Calculated properties

Calculations on Al2As3Ga2Sb (space group C2, #5) (-3% biaxial strain in the (001) plane) with r²SCAN+rVV10 yield a volume per atom of 23.2 Å³/atom.
With BLYP, we obtain for AgH5Rb4 (space group R-3m, #166) a volume per atom of 24.0 Å³/atom.